Computed values

crystal & case & method & shortest H-bond distance r(H···N), surface O-H donor [angstrom] & largest change in Si–N bond distance upon adsorption [angstrom] & largest change in C–N bond distance upon adsorption [angstrom] \\
\hline
SiMe2(NMe2)2 adsorbed on α-cristobalite SiO2(101) with 4.9 single silanols per nm² & adsorbed without dissociation, 0.61/nm² & r2SCAN+rVV10 & 1.45 & 0.068 & 0.025 \\